Formula & Symmetry & Theory & Result \\
\hline
Pt$_{5}$TiSb & P4/mmm & DFT (r2SCAN) & plasma energy 3.22 eV; root-mean-square Fermi velocity 2.95 ×10⁵ m/s; λ × ρ$_{0}$ 16.2 ×10⁻¹⁶ Ω m²; min. plasma freq. 3.16 eV; ħω_p (max) 3.24 eV; resistivity × MFP along the best axis 16.1 ×10⁻¹⁶ Ω m² \\
Ru$_{2}$NbTa$_{3}$ & Cmmm & DFT (r2SCAN) & per-atom electron population of the occupied Ta(5d) states 3.8; occupied Ta 5d band center relative to the Fermi level -2.97 eV; per-atom electron population of the occupied Nb(4d) states 4.5; occupied Nb 4d band center relative to the Fermi level -2.22 eV; per-atom electron population of the occupied Ru(4d) states 7.3; occupied Ru 4d band center relative to the Fermi level -3.45 eV \\